Crystal & Symmetry & Theory & Result \\
\hline
orthorhombic CaCuP2 & Fmm2, No. 42 & DFT (r2SCAN) & interband part of Im ε(ω) at a photon energy of 0.5 eV 31; interband part of Im ε(ω) at a photon energy of 0.75 eV 17; interband part of Im ε(ω) at a photon energy of 1 eV 15; interband part of Im ε(ω) at a photon energy of 1.25 eV 14; interband part of Im ε(ω) at a photon energy of 1.5 eV 12; interband part of Im ε(ω) at a photon energy of 2 eV 5.6 \\
hexagonal Ca2Sn3Bi3 & P-62m, No. 189 & r2SCAN+rVV10 & interband part of Im ε(ω) at a photon energy of 3 eV 23; interband part of Im ε(ω) at a photon energy of 5 eV 4.2 \\
CrSi & P4/nmm & DFT (r2SCAN) & interband part of Im ε(ω) at a photon energy of 3 eV 15; interband part of Im ε(ω) at a photon energy of 5 eV 20 \\
monoclinic Ca2RhIn & Cm, No. 8 & r2SCAN+rVV10 & interband part of Im ε(ω) at a photon energy of 0.5 eV 55; interband part of Im ε(ω) at a photon energy of 0.75 eV 30; interband part of Im ε(ω) at a photon energy of 1 eV 20; interband part of Im ε(ω) at a photon energy of 1.25 eV 13; interband part of Im ε(ω) at a photon energy of 1.5 eV 12; interband part of Im ε(ω) at a photon energy of 2 eV 14 \\
tetragonal LaRu2SiAs & I4mm, No. 107 & DFT (r2SCAN) & interband part of Im ε(ω) at a photon energy of 0.5 eV 20; interband part of Im ε(ω) at a photon energy of 0.75 eV 25; interband part of Im ε(ω) at a photon energy of 1 eV 18; interband part of Im ε(ω) at a photon energy of 1.25 eV 12; interband part of Im ε(ω) at a photon energy of 1.5 eV 13; interband part of Im ε(ω) at a photon energy of 2 eV 14 \\
tetragonal TiNi2Ir & P4/mmm, No. 123 & DFT (r2SCAN) & interband part of Im ε(ω) at a photon energy of 3 eV 26; interband part of Im ε(ω) at a photon energy of 5 eV 7.8 \\
hexagonal Mg2Cu3In & P6_3/mmc, No. 194 & DFT (r2SCAN) & interband part of Im ε(ω) at a photon energy of 0.5 eV 87; interband part of Im ε(ω) at a photon energy of 0.75 eV 55; interband part of Im ε(ω) at a photon energy of 1 eV 35; interband part of Im ε(ω) at a photon energy of 1.25 eV 38; interband part of Im ε(ω) at a photon energy of 1.5 eV 34; interband part of Im ε(ω) at a photon energy of 2 eV 27 \\
ZrTiCSe & P-3m1 & DFT (r2SCAN) & interband part of Im ε(ω) at a photon energy of 3 eV 9.2; interband part of Im ε(ω) at a photon energy of 5 eV 11 \\